Computed values

| formula | symmetry | theory | binding energy of the lowest direct exciton [eV] | energy of the lowest bright exciton [eV] | refractive index at 589 nm with excitons |
|---|---|---|---|---|---|
| HfMgO6ScY | R3 | HSE06+BSE | 1.040 | 5.344 | 2.087 |